First-principles data

Within PBEsol, IrAs3 (Im-3) is found to have a Poisson's ratio from the Hill-averaged bulk and shear moduli of 0.241, a vL (polycrystal) of 5.398 km/s, a transverse sound velocity vt of the polycrystalline aggregate of 3.153 km/s and a Debye temperature from elastic wave velocities of 389.6 K.